Simulation summary

DD-r2SCANH with spin-orbit coupling gives Ag2GaBSe4 (space group I-4) an offset of the lowest direct gap above the band gap computed with DD-r²SCANH of 0.01 eV.

DD-r2SCANH with spin-orbit coupling gives Mg$_{3}$WN$_{4}$ (space group Pmn2$_{1}$) an offset of the lowest direct gap above the band gap computed with DD-r²SCANH of 0.08 eV.

DD-r2SCANH with spin-orbit coupling gives Ca$_{4}$Te$_{3}$S (space group P4/mmm) an offset of the lowest direct gap above the band gap computed with DD-r²SCANH of 0.00 eV.

DD-r2SCANH gives wurtzite AlN (space group P6$_{3}$mc) an offset of the lowest direct gap above the band gap computed with DD-r²SCANH of 0.00 eV.

DD-r2SCANH with spin-orbit coupling predicts that Pb$_{2}$ZrTiO$_{6}$ (space group Fm$\bar{3}$m) has an offset of the lowest direct gap above the band gap computed with DD-r²SCANH of 0.00 eV.

DD-r2SCANH with spin-orbit coupling predicts that Hf$_{3}$SiO$_{8}$ (space group I$\bar{4}$2m) has an offset of the lowest direct gap above the band gap computed with DD-r²SCANH of 0.25 eV.

DD-r2SCANH with spin-orbit coupling gives CdSiAsP (space group I2$_{1}$2$_{1}$2$_{1}$) an offset of the lowest direct gap above the band gap computed with DD-r²SCANH of 0.00 eV.

DD-r2SCANH with spin-orbit coupling predicts that α-Zn$_{2}$V$_{2}$O$_{7}$ has an offset of the lowest direct gap above the band gap computed with DD-r²SCANH of 0.11 eV.

DD-r2SCANH with spin-orbit coupling predicts that Cu₂MgSiTe₄ (space group #82) has an offset of the lowest direct gap above the band gap computed with DD-r²SCANH of 0.18 eV.

DD-r2SCANH with spin-orbit coupling predicts that PbSb2O6-type CaSb$_{2}$O$_{6}$ has an offset of the lowest direct gap above the band gap computed with DD-r²SCANH of 0.30 eV.

DD-r2SCANH with spin-orbit coupling predicts that Zn2TiO4 (space group P4322) has an offset of the lowest direct gap above the band gap computed with DD-r²SCANH of 0.00 eV.

DD-r2SCANH with spin-orbit coupling gives Na3LaO3 (space group Pm-3m) an offset of the lowest direct gap above the band gap computed with DD-r²SCANH of 0.00 eV.

DD-r2SCANH predicts that beta-NaAlO$_{2}$ has an offset of the lowest direct gap above the band gap computed with DD-r²SCANH of 0.06 eV.

DD-r2SCANH with spin-orbit coupling gives trirutile MgSb$_{2}$O$_{6}$ an offset of the lowest direct gap above the band gap computed with DD-r²SCANH of 0.00 eV.

DD-r2SCANH with spin-orbit coupling predicts that Bi$_{4}$MgO$_{9}$ (space group P2/c) has an offset of the lowest direct gap above the band gap computed with DD-r²SCANH of 0.18 eV.

DD-r2SCANH with spin-orbit coupling predicts that LaVN3 (space group P1) has an offset of the lowest direct gap above the band gap computed with DD-r²SCANH of 0.41 eV.

DD-r2SCANH with spin-orbit coupling predicts that CuMg2AlSe4 (space group I-42m) has an offset of the lowest direct gap above the band gap computed with DD-r²SCANH of 0.00 eV.

DD-r2SCANH with spin-orbit coupling gives Cd$_{2}$BeO$_{3}$ (space group Cmc2$_{1}$) an offset of the lowest direct gap above the band gap computed with DD-r²SCANH of 0.20 eV.

DD-r2SCANH predicts that Sc$_{3}$NS$_{3}$ (space group Pnma) has an offset of the lowest direct gap above the band gap computed with DD-r²SCANH of 0.00 eV.

DD-r2SCANH gives KSmS$_{2}$ (space group R$\bar{3}$m) (remark: 4f levels left out) an offset of the lowest direct gap above the band gap computed with DD-r²SCANH of 0.62 eV.

DD-r2SCANH with spin-orbit coupling gives double perovskite La$_{2}$MgGeO$_{6}$ an offset of the lowest direct gap above the band gap computed with DD-r²SCANH of 0.10 eV.

DD-r2SCANH with spin-orbit coupling predicts that Ga2AlTe3 (space group C2/m) has an offset of the lowest direct gap above the band gap computed with DD-r²SCANH of 0.03 eV.

DD-r2SCANH with spin-orbit coupling predicts that Mg$_{3}$In$_{2}$S$_{6}$ (space group C2/m) has an offset of the lowest direct gap above the band gap computed with DD-r²SCANH of 0.36 eV.

DD-r2SCANH with spin-orbit coupling gives Ca$_{2}$HfO$_{4}$ (space group Pbam) an offset of the lowest direct gap above the band gap computed with DD-r²SCANH of 0.00 eV.

DD-r2SCANH with spin-orbit coupling gives Ba$_{3}$V$_{2}$O$_{8}$ (space group R$\bar{3}$m) an offset of the lowest direct gap above the band gap computed with DD-r²SCANH of 0.18 eV.

DD-r2SCANH with spin-orbit coupling predicts that YAgTe2 (space group P-421m) has an offset of the lowest direct gap above the band gap computed with DD-r²SCANH of 0.02 eV.

DD-r2SCANH with spin-orbit coupling gives rock-salt BaO (space group Fm$\bar{3}$m) an offset of the lowest direct gap above the band gap computed with DD-r²SCANH of 0.00 eV.

DD-r2SCANH with spin-orbit coupling predicts that GeSeS (space group P21/c) has an offset of the lowest direct gap above the band gap computed with DD-r²SCANH of 0.36 eV.

DD-r2SCANH with spin-orbit coupling gives Ba$_{3}$AlAs$_{3}$ (space group Cmce) an offset of the lowest direct gap above the band gap computed with DD-r²SCANH of 0.02 eV.

DD-r2SCANH with spin-orbit coupling gives MgBe$_{2}$Te$_{3}$ (space group Cmc2$_{1}$) an offset of the lowest direct gap above the band gap computed with DD-r²SCANH of 0.16 eV.

DD-r2SCANH with spin-orbit coupling predicts that ZrO2 (space group P42/nmc) has an offset of the lowest direct gap above the band gap computed with DD-r²SCANH of 0.08 eV.

DD-r2SCANH with spin-orbit coupling predicts that Rb$_{2}$Sn(OH)$_{6}$ (space group R$\bar{3}$) has an offset of the lowest direct gap above the band gap computed with DD-r²SCANH of 0.00 eV.